Q: What does rMGGAC give for the (100) face of SnSeTe (space group C2/m) (11.6 Å film) (remark: doubtful: the cell's symmetry or starting geometry may have kept it from a lower structure)?
A: The work function φ is 4.84 eV.

Task: estimate the HSE06 hybrid DFT result for the (010) face of CuClI (space group P-1) (11.7 Å film).
Answer: work function φ 6.79 eV

Q: What does DFT (PBEsol) give for the (001) face of CrHfP (space group Pnma) (14.9 Å film)?
A: The work function φ is 3.96 eV.

Q: What does BEEF-vdW give for the (110) face of Mn2TiSb (space group Fm-3m) (8.5 Å film) (remark: doubtful)?
A: The work function φ is 4.36 eV.